Computed values

Crystal  Space group  Case  Method  Remark  Electron affinity (EA) [eV]  measured
rhombohedral ordered Mg0.5Zn0.5O  R-3m  (10-10) surface, film 4.4 angstroms in thickness  GGA-PBE  -  3.28  -
orthorhombic ordered In0.5Ga0.5S  Pmn21  (100) surface, film 5.7 angstroms in thickness  WC  -  4.71  -
Si4H  -  sheet, with Cl for the outermost H  GGA-PBEsol  -  4.68  -
rhombohedral ScSbSe2Te  R3m  free-standing 2D crystal, 1-layer-thick film  SCAN  doubtful  3.98  -
monoclinic CaV2O6  C2/m  (010) surface, film 3.7 angstroms in thickness  GGA-PBEsol  -  4.74  -
SnSi3  P3m1  (11-20) surface, 8.0 Å film, hydrogen-capped  GGA-PBEsol  -  3.24  -
Al2InGaSe4  -  free-standing 2D crystal  HSE06 hybrid DFT  doubtful  3.70  -
rutile GeO2  -  (100) surface, film 6.6 angstroms in thickness  PBE+D3(BJ)  -  6.03  -
Hf2SnS6  -  free-standing 2D crystal  LAK  -  5.30  -
monoclinic GaAl2As2P  Cm  (010) surface, film 4.0 angstroms in thickness  HSE06@PBE  -  3.36  -
α-Sn  Fd-3m  (311) surface, 10.0 Å film, hydrogen-capped  GGA-PBE  -  4.42  -
orthorhombic ZnGeN2  Pna21  (100) surface, film 8.3 angstroms in thickness  GGA-PBE  -  4.41  -
trigonal GaAl2AsSb2  P3m1  (11-20) surface, film 8.6 angstroms in thickness  GGA-PBEsol  -  3.95  -
monoclinic Ge3Si6C  Cm  (010) surface, film 3.8 angstroms in thickness  GGA-PBEsol  -  4.42  -
orthorhombic TiGeO4  Cmmm  (010) surface, film 12.9 angstroms in thickness  GGA-PBEsol  -  6.42  -
monoclinic ordered Mg0.25Zn0.75O  Cm  (010) surface, film 6.5 angstroms in thickness  PBE+D3(BJ)  -  4.12  -
As2Se3  R-3m  sheet, 3 layers  HSE06+D3(BJ)  -  4.56  -
BiSbSe2Te  R3m  sheet, 2 layers  PBE+D3(BJ)  -  4.74  -
hexagonal InS  P63/mmc  free-standing 2D crystal, 1-layer-thick film  r2SCAN+D3(BJ)  -  4.35  -
orthorhombic Mg2ZnO3  Immm  (001) surface, film 13.5 angstroms in thickness  GGA-PBEsol  -  2.92  -
BiSb3Te6  -  sheet  HSEsol  -  4.44  -
InAl2Se2S  -  sheet  PBE+D3(BJ)  doubtful  3.78  -
K2NiF4-type Cs2CdCl4  -  (100) surface, film 13.4 angstroms in thickness  GGA-PBE  -  3.05  -
AlGaP2  P3m1  (11-20) surface, 7.8 Å film  HSE06@PBE  -  3.64  -
zincblende InP  -  (110) surface, film 6.3 angstroms in thickness  DFT-LDA  -  4.80  electron affinity = 4.38 eV (single crystal, (110) face, photoelectric threshold minus gap)
B1 AlN  -  (001) surface, film 8.1 angstroms in thickness  GGA-PBE  -  1.57  AlN (wurtzite, P63mc): electron affinity = 1.9 eV (298 K)
orthorhombic Sn2AsBr  Pmn21  free-standing 2D crystal, 1-layer-thick film  GGA-PBE  -  4.66  -
rhombohedral ordered Ga0.8Al0.2P  R3m  (11-20) surface, film 7.7 angstroms in thickness  DFT-LDA  -  4.33  -
trigonal LaYO3  P3m1  (11-20) surface, film 7.6 angstroms in thickness  GGA-PBE  -  1.39  -
wurtzite MgTe  -  (11-20) surface, film 9.2 angstroms in thickness  r2SCAN+D4  -  2.85  -
YScInN3  -  (010)-cut slab, thickness ≈ 7 Å, indices referred to the ordered cell  DFT-LDA  -  3.15  -
ZnO  P42/mnm  (100) surface, 11.1 Å film  HSE06@PBE  -  4.49  ZnO (P63mc): electron affinity = 4.17 eV (conduction band minimum relative to vacuum)